According to r²SCAN, a Zn atom (neighbours O at 1.91, 1.95, 1.98 and 2.02 Å; H at 1.76 Å; nearest metal Zn at 2.89 Å; 1.76 Å from the defect) at interstitial H (charge 0; as H on metal; nearest metals Zn at 1.8 Å, Zn at 2.4 Å, Ga at 2.4 Å, In at 2.5 Å and In at 2.9 Å) in InGaZnO4 (amorphous) (remark: a learned potential made the glass; the isotropic part lacks core polarization; this form is never the stable one in HSE06) has an isotropic ⁶⁷Zn hyperfine coupling of -57.2 MHz, a principal ⁶⁷Zn hyperfine value (smallest in size) of -39.3 MHz, a principal ⁶⁷Zn hyperfine value (middle in size) of -59.5 MHz and a principal ⁶⁷Zn hyperfine value (largest in size) of -72.7 MHz.

At the r2SCAN+rVV10 level, TaCl5 on α-cristobalite SiO2(101) with 2.4 trimethylsiloxy and 2.4 OH groups per nm² (0.61 intact molecules per nm²) (remark: distant slab atoms move, so it may depend on the cell's size; one of several forms of this termination) shows a shortest bond from adsorbate Ta to surface O of 2.28 Å, a shortest hydrogen bond (O-H···Cl, from the surface's H to the acceptor) of 2.43 Å and a largest change in Ta-Cl bond length on adsorption of 0.090 Å.